{"compound": "InGaZnO4 in the amorphous phase", "system": "Ga atom (with a share of the trapped electrons; neighbours O at 1.88, 1.91 and 2.15 Å; nearest metal Zn at 2.43 Å; 2.56 Å from the defect) at interstitial H (charge -1; as a hydroxyl; nearest metals In at 2.5 Å, Ga at 2.6 Å, Ga at 2.7 Å, In at 2.8 Å and Ga at 2.9 Å)", "method": "HSE06 on r2SCAN geometries", "remark": "such values missed their lab check; a learned potential made the glass; metals trap two of the electrons, and in HSE06 such forms are almost never as stable as charge +1; the sign means little, as η is near 1", "gallium-71 quadrupolar coupling C_Q [MHz]": -36.6, "electric field gradient asymmetry parameter": 0.99}